crystal; symmetry; case; functional; remark; result; experiment
SnZnMn₆; Pm; under an applied pressure of 4 GPa; r2SCAN; doubtful: the cell isn't fully relaxed; "density of states within about 0.2 eV of the Fermi level 0.785 states/eV per atom; spin polarisation near the Fermi level -3.67 %; largest spin moment on one atom 3.739 μB"; -
MnMg₃O₄; Pmmm; (010) biaxial strain, ε = -0.8%; HSE06; -; largest spin moment on one atom 4.354 μB; -
CoUBa₂O₆; Fm3̄m; -; PBEsol; -; bulk modulus 130 GPa; -
CuGaTe2; P-4m2; -; PBEsol; -; theoretical band gap 0.00 eV; CuGaTe2 (chalcopyrite, I-42d): band gap = 1.23 eV